| Formula | Space group | Case | Method | Remark | Result |
|---|---|---|---|---|---|
| ordered Sr₀.₂Ca₀.₈Ag | P4/mmm, no. 123 | +1% biaxial strain in the (001) plane | r2SCAN meta-GGA | - | electronic DOS in a window of about ±0.2 eV centered on the Fermi energy 0.679 states/eV per atom; total energy per atom referenced to zero strain 1.309 meV per atom; mean in-plane stress σ∥ (positive = tensile) 0.763 GPa |
| Hf2Ir3Ni4 | C2/m | on the lattice of Hf2Co3Ni4 | DFT (PBEsol) | - | electronic DOS in a window of about ±0.2 eV centered on the Fermi energy 0.750 states/eV per atom |
| SnTl₂GeP₄ | Fmm2, no. 42 | - | WC | - | electronic DOS in a window of about ±0.2 eV centered on the Fermi energy 0.206 states/eV per atom |
| CaPuO₄ | R3̄m, no. 166 | - | WC | doubtful | electronic DOS in a window of about ±0.2 eV centered on the Fermi energy 0.836 states/eV per atom; spin polarisation in the vicinity of the Fermi level 100 % |